Crystal & Space group & Case & Method & Remark & Result \\
\hline
low-density amorphous InGaZnO$_{4}$ (4.75 g/cm³) & - & O atom (bonded to 1 In, 1 Ga and 1 Zn; 3.51 Å from the defect) at an O vacancy (charge 0; the missing O was bonded to 1 In and 2 Ga; nearest metals Ga at 1.5 Å, In at 1.9 Å, Ga at 2.7 Å, Zn at 3.2 Å and Zn at 3.3 Å) & r²SCAN & such values missed their lab check; a learned potential made the glass & quadrupole coupling C_Q of ¹⁷O 5.26 MHz; field-gradient asymmetry η 0.12 \\
I-covered NiAl(110) at a coverage of 4.3 I atoms/nm², starting from the clean surface & - & reaction HI(g) → I(surface) + 1/2 H2(g), lateral cell area of 0.92 nm² & RPBE//r2SCAN+rVV10 & r2SCAN+rVV10 missed its lab check & mean reaction energy (from zero up to this coverage) -1.06 eV \\
amorphous multicomponent oxide with In, Ga and Zn cations in a mole ratio of 3:2:1 & - & O vacancy (charge +1; the missing O was bonded to 1 In, 1 Ga and 1 Zn; nearest metals Ga at 1.9 Å, Zn at 2.5 Å, In at 2.6 Å, In at 3.1 Å and Ga at 3.4 Å) & HSE & not checked against measurements; a learned potential made the glass; it may ionize in a larger cell & energy relative to the mean of the two neighbouring charge states (positive if this form is never stable) 0.17 eV \\
OsSi2 & C2/m & r2SCAN structure, axes b < c < a & GGA-PBEsol & it has a gap, or nearly one, in some functional, so may be no metal & mean Fermi velocity 3.16 ×10⁵ m/s \\